amorphous In-Ga-O with In:Ga = 3:1, In atom (bonded to 5 O; 3.83 Å from the defect) at an O vacancy (charge +2; the missing O was bonded to 3 In and 1 Ga; nearest metals Ga at 2.0 Å, In at 2.3 Å, In at 2.7 Å, In at 2.8 Å and In at 3.1 Å) by LAK on r2SCAN geometries (remark: such values missed their lab check, which had only other elements; a learned potential made the glass) → ¹¹⁵In NMR quadrupolar coupling parameter C_Q -266 MHz
a-InGaZnO4 at a low density of 4.75 g/cm³, In atom (bonded to 5 O; 3.65 Å from the defect) at an O vacancy with one H 3.0 Å away (charge -1; as H on metal; the missing O was bonded to 2 In and 1 Zn; the metals nearest to the vacant site are In at 1.4 Å, In at 2.4 Å, Zn at 2.6 Å, Ga at 3.1 Å and In at 3.7 Å) by HSE06 on r2SCAN geometries (remark: such values missed their lab check, which had only other elements; a learned potential made the glass; metals trap two of the electrons, and in HSE06 such forms are almost never as stable as charge +1) → ¹¹⁵In NMR quadrupolar coupling parameter C_Q 363 MHz
amorphous In-Zn oxide (In:Zn = 2:1), In atom (bonded to 5 O; 3.47 Å from the defect) at two interstitial H from a split H2 (charge 0; as one H on metal and a hydroxyl; the metals nearest to either H are Zn at 1.6 Å, Zn at 1.7 Å, In at 2.6 Å, Zn at 2.6 Å and In at 2.6 Å) by HSE06 on r2SCAN geometries (remark: such values missed their lab check, which had only other elements; a learned potential made the glass) → ¹¹⁵In NMR quadrupolar coupling parameter C_Q -111 MHz
amorphous In-Ga-Zn oxide (In:Ga:Zn = 2:1:3), In atom (bonded to 5 O; to 6 O without the defect; 2.48 Å from the defect) at an O vacancy holding one H (charge +1; as H on metal; the missing O was bonded to 2 In, 1 Ga and 1 Zn; nearest metals Ga at 1.7 Å, In at 2.2 Å, In at 2.5 Å, Zn at 2.5 Å and Ga at 3.2 Å) by r2SCAN (remark: such values missed their lab check, which had only other elements; a learned potential made the glass) → ¹¹⁵In NMR quadrupolar coupling parameter C_Q 243 MHz, asymmetry parameter η of the electric field gradient tensor 0.55
a-InGaZnO (In:Ga:Zn = 2:3:1), In atom (bonded to 5 O and 1 H; to 5 O without the defect; 2.01 Å from the defect) at an O vacancy holding one H (charge -1; as H on metal; the missing O was bonded to 1 In and 2 Ga; nearest metals In at 1.8 Å, Ga at 1.8 Å, Ga at 2.4 Å, Zn at 2.8 Å and In at 2.9 Å) by HSE06 on r2SCAN geometries (remark: such values missed their lab check, which had only other elements; a learned potential made the glass; metals trap two of the electrons, and in HSE06 such forms are almost never as stable as charge +1) → ¹¹⁵In NMR quadrupolar coupling parameter C_Q 119 MHz
amorphous In-Zn-O with In:Zn = 1:3, In atom (neighbours O at 2.08, 2.10, 2.17 and 2.27 Å; H at 1.81 Å; nearest metal Zn at 3.22 Å; 1.81 Å from the defect) at an O vacancy holding two H (charge +2; as one H on metal and a hydroxyl; the missing O was bonded to 1 In and 3 Zn; nearest metals In at 1.9 Å, Zn at 2.2 Å, Zn at 2.2 Å, Zn at 2.3 Å and In at 3.3 Å) by r2SCAN (remark: such values missed their lab check, which had only other elements; a learned potential made the glass) → ¹¹⁵In NMR quadrupolar coupling parameter C_Q -258 MHz, asymmetry parameter η of the electric field gradient tensor 0.12
amorphous In-Zn-O with In:Zn = 5:1, In atom (neighbours O at 2.07, 2.17, 2.19 and 2.20 Å; H at 1.87 Å; nearest metal In at 3.04 Å; 1.87 Å from the defect) at interstitial H (charge -1; as H on metal; nearest metals In at 1.9 Å, In at 2.0 Å, Zn at 2.7 Å, In at 3.2 Å and In at 3.4 Å) by r2SCAN (remark: such values missed their lab check, which had only other elements; a learned potential made the glass; usually not the lowest form at this charge) → ¹¹⁵In NMR quadrupolar coupling parameter C_Q 251 MHz, asymmetry parameter η of the electric field gradient tensor 0.67
amorphous In-Ga oxide (In:Ga = 2:1), In atom (bonded to 5 O; to 6 O without the defect; 2.24 Å from the defect) at an O vacancy (charge 0; the missing O was bonded to 3 In; nearest metals In at 1.7 Å, In at 2.0 Å, In at 2.2 Å, In at 3.2 Å and In at 3.3 Å) by r2SCAN (remark: such values missed their lab check, which had only other elements; a learned potential made the glass; the sign means little, as η is near 1) → ¹¹⁵In NMR quadrupolar coupling parameter C_Q -226 MHz, asymmetry parameter η of the electric field gradient tensor 0.90
a-InGaZnO (In:Ga:Zn = 1:4:1), In atom (bonded to 5 O at 2.09 to 2.17 Å), defect-free, quenched sample 5 by HSE06 on r2SCAN geometries (remark: such values missed their lab check, which had only other elements; a learned potential made the glass) → ¹¹⁵In NMR quadrupolar coupling parameter C_Q 267 MHz
amorphous In-Ga-Zn oxide (In:Ga:Zn = 5:1:6), In atom (neighbours O at 1.99, 2.03, 2.07 and 2.16 Å; nearest metal Zn at 3.16 Å; 2.38 Å from the defect) at an O vacancy (charge +2; the missing O was bonded to 3 In and 1 Ga; nearest metals In at 2.4 Å, In at 2.5 Å, Ga at 2.6 Å, In at 2.8 Å and Zn at 3.4 Å) by HSE06 on r2SCAN geometries (remark: such values missed their lab check, which had only other elements; a learned potential made the glass) → ¹¹⁵In NMR quadrupolar coupling parameter C_Q 304 MHz, asymmetry parameter η of the electric field gradient tensor 0.88
amorphous In-Ga-Zn oxide (In:Ga:Zn = 3:2:1), In atom (bonded to 5 O; 3.32 Å from the defect) at interstitial H (charge -1; as H on metal; nearest metals Zn at 1.7 Å, Zn at 1.8 Å, Ga at 3.1 Å, Zn at 3.1 Å and Ga at 3.2 Å) by r2SCAN (remark: such values missed their lab check, which had only other elements; a learned potential made the glass; usually not the lowest form at this charge) → ¹¹⁵In NMR quadrupolar coupling parameter C_Q 170 MHz, asymmetry parameter η of the electric field gradient tensor 0.86
a-InGaZnO (In:Ga:Zn = 10:1:1), In atom (bonded to 5 O; 3.11 Å from the defect) at an O vacancy with one H 2.1 Å away (charge -1; as H on metal; the missing O was bonded to 3 In and 1 Zn; the metals nearest to the vacant site are In at 1.6 Å, In at 1.8 Å, Zn at 2.4 Å, In at 2.8 Å and In at 3.5 Å) by r2SCAN (remark: such values missed their lab check, which had only other elements; a learned potential made the glass; it may ionize in a larger cell; metals trap two of the electrons, and in HSE06 such forms are almost never as stable as charge +1) → ¹¹⁵In NMR quadrupolar coupling parameter C_Q 313 MHz, asymmetry parameter η of the electric field gradient tensor 0.51
amorphous In-Zn-O with In:Zn = 1:2, In atom (bonded to 5 O; to 6 O without the defect; 3.26 Å from the defect) at interstitial H (charge +1; as a hydroxyl; nearest metals Zn at 2.3 Å, In at 2.7 Å, Zn at 2.8 Å, In at 2.9 Å and Zn at 3.0 Å) by r2SCAN (remark: such values missed their lab check, which had only other elements; a learned potential made the glass; includes a lasting rearrangement of the glass) → ¹¹⁵In NMR quadrupolar coupling parameter C_Q 178 MHz, asymmetry parameter η of the electric field gradient tensor 0.75
a-InGaZnO (In:Ga:Zn = 1:3:2), In atom (bonded to 6 O; 3.78 Å from the defect) at an O vacancy holding one H (charge +1; as H on metal; the missing O was bonded to 2 Ga and 2 Zn; nearest metals Zn at 1.7 Å, Ga at 1.9 Å, Ga at 2.3 Å, Zn at 2.4 Å and Ga at 3.4 Å) by LAK on r2SCAN geometries (remark: such values missed their lab check, which had only other elements; a learned potential made the glass) → ¹¹⁵In NMR quadrupolar coupling parameter C_Q -229 MHz
amorphous In2O3, In atom (bonded to 5 O and 1 H; to 6 O without the defect; 2.40 Å from the defect) at interstitial H (charge -1; as H on metal; nearest metals In at 2.1 Å, In at 2.2 Å, In at 2.4 Å, In at 2.5 Å and In at 3.2 Å) by LAK on r2SCAN geometries (remark: such values missed their lab check, which had only other elements; a learned potential made the glass; usually not the lowest form at this charge; includes a lasting rearrangement of the glass) → ¹¹⁵In NMR quadrupolar coupling parameter C_Q 144 MHz
a-InGaZnO (In:Ga:Zn = 2:1:2), In atom (neighbours O at 2.18, 2.18, 2.19 and 2.22 Å; H at 1.89 and 2.10 Å; nearest metal Zn at 3.00 Å; 1.89 Å from the defect) at an O vacancy holding two H (charge 0; as two H on metals; the missing O was bonded to 3 In and 1 Zn; nearest metals In at 2.0 Å, Zn at 2.1 Å, In at 2.2 Å, In at 2.3 Å and Zn at 3.6 Å) by HSE06 on r2SCAN geometries (remark: such values missed their lab check, which had only other elements; a learned potential made the glass) → ¹¹⁵In NMR quadrupolar coupling parameter C_Q -177 MHz, asymmetry parameter η of the electric field gradient tensor 0.84
a-InGaZnO (In:Ga:Zn = 5:1:3), In atom (bonded to 5 O at 2.09 to 2.23 Å), defect-free, quenched sample 6 by r2SCAN (remark: such values missed their lab check, which had only other elements; a learned potential made the glass) → ¹¹⁵In NMR quadrupolar coupling parameter C_Q 234 MHz, asymmetry parameter η of the electric field gradient tensor 0.70
a-InGaZnO (In:Ga:Zn = 4:1:1), In atom (with a share of the trapped electrons; neighbours O at 2.19, 2.32, 2.33 and 2.62 Å; nearest metal In at 2.94 Å; 1.34 Å from the defect) at an O vacancy (charge 0; the missing O was bonded to 2 In and 1 Ga; nearest metals In at 1.3 Å, In at 1.9 Å, Ga at 2.6 Å, Zn at 3.1 Å and In at 3.9 Å) by LAK on r2SCAN geometries (remark: such values missed their lab check, which had only other elements; a learned potential made the glass; the sign means little, as η is near 1) → ¹¹⁵In NMR quadrupolar coupling parameter C_Q -367 MHz, asymmetry parameter η of the electric field gradient tensor 0.89
amorphous In-Zn-O with In:Zn = 1:1, In atom (bonded to 5 O; 3.39 Å from the defect) at an O vacancy with one H 3.6 Å away (charge -1; as H on metal; the missing O was bonded to 1 In and 3 Zn; the metals nearest to the vacant site are In at 2.0 Å, Zn at 2.1 Å, In at 2.4 Å, In at 2.6 Å and Zn at 3.1 Å) by r2SCAN (remark: such values missed their lab check, which had only other elements; a learned potential made the glass; it may ionize in a larger cell; metals trap two of the electrons, and in HSE06 such forms are almost never as stable as charge +1) → ¹¹⁵In NMR quadrupolar coupling parameter C_Q 245 MHz, asymmetry parameter η of the electric field gradient tensor 0.45
a-InGaZnO (In:Ga:Zn = 1:1:2), In atom (bonded to 4 O; 3.88 Å from the defect) at interstitial H (charge +1; as a hydroxyl; nearest metals Zn at 2.3 Å, Zn at 2.4 Å, Ga at 2.8 Å, Zn at 3.1 Å and Ga at 3.2 Å) by HSE06 on r2SCAN geometries (remark: such values missed their lab check, which had only other elements; a learned potential made the glass; the sign means little, as η is near 1) → ¹¹⁵In NMR quadrupolar coupling parameter C_Q -188 MHz
amorphous In-Ga-O with In:Ga = 1:2, In atom (bonded to 5 O; to 6 O without the defect; 2.90 Å from the defect) at interstitial H (charge -1; as a hydroxyl; nearest metals Ga at 2.5 Å, In at 2.6 Å, Ga at 2.8 Å, In at 2.9 Å and Ga at 2.9 Å) by HSE06 on r2SCAN geometries (remark: such values missed their lab check, which had only other elements; a learned potential made the glass; metals trap two of the electrons, and in HSE06 such forms are almost never as stable as charge +1; includes a lasting rearrangement of the glass) → ¹¹⁵In NMR quadrupolar coupling parameter C_Q 168 MHz
a-InGaZnO (In:Ga:Zn = 3:1:1), In atom (bonded to 6 O; 3.09 Å from the defect) at an O vacancy with one H 3.4 Å away (charge -1; as H on metal; the missing O was bonded to 2 In, 1 Ga and 1 Zn; the metals nearest to the vacant site are In at 1.9 Å, In at 1.9 Å, In at 2.5 Å, Zn at 2.5 Å and Ga at 3.3 Å) by HSE06 on r2SCAN geometries (remark: such values missed their lab check, which had only other elements; a learned potential made the glass; metals trap two of the electrons, and in HSE06 such forms are almost never as stable as charge +1) → ¹¹⁵In NMR quadrupolar coupling parameter C_Q 293 MHz
a-InGaZnO (In:Ga:Zn = 3:1:2), In atom (bonded to 6 O; 3.63 Å from the defect) at an O vacancy with one H 3.6 Å away (charge -1; as H on metal; the missing O was bonded to 3 In and 1 Ga; the metals nearest to the vacant site are Zn at 1.5 Å, Ga at 1.6 Å, In at 2.5 Å, Zn at 2.8 Å and Zn at 3.5 Å) by HSE06 on r2SCAN geometries (remark: such values missed their lab check, which had only other elements; a learned potential made the glass; it may ionize in a larger cell; metals trap two of the electrons, and in HSE06 such forms are almost never as stable as charge +1) → ¹¹⁵In NMR quadrupolar coupling parameter C_Q -184 MHz
a-InGaZnO (In:Ga:Zn = 1:3:6), In atom (bonded to 5 O; 3.96 Å from the defect) at an O vacancy with one H 2.9 Å away (charge -1; as H on metal; the missing O was bonded to 1 Ga and 2 Zn; the metals nearest to the vacant site are Ga at 1.5 Å, Zn at 1.7 Å, Zn at 1.8 Å, Zn at 2.7 Å and Ga at 3.3 Å) by LAK on r2SCAN geometries (remark: such values missed their lab check, which had only other elements; a learned potential made the glass; metals trap two of the electrons, and in HSE06 such forms are almost never as stable as charge +1) → ¹¹⁵In NMR quadrupolar coupling parameter C_Q 191 MHz
a-InGaZnO (In:Ga:Zn = 2:1:1), In atom (bonded to 6 O; 3.39 Å from the defect) at interstitial H (charge +1; as a hydroxyl; nearest metals Ga at 2.3 Å, In at 2.6 Å, In at 2.8 Å, Ga at 3.1 Å and In at 3.2 Å) by LAK on r2SCAN geometries (remark: such values missed their lab check, which had only other elements; a learned potential made the glass; includes a lasting rearrangement of the glass) → ¹¹⁵In NMR quadrupolar coupling parameter C_Q -247 MHz
amorphous In-Ga-O with In:Ga = 1:1, In atom (bonded to 5 O at 2.06 to 2.19 Å), defect-free, quenched sample 5 by HSE06 on r2SCAN geometries (remark: such values missed their lab check, which had only other elements; a learned potential made the glass; the sign means little, as η is near 1) → ¹¹⁵In NMR quadrupolar coupling parameter C_Q -96 MHz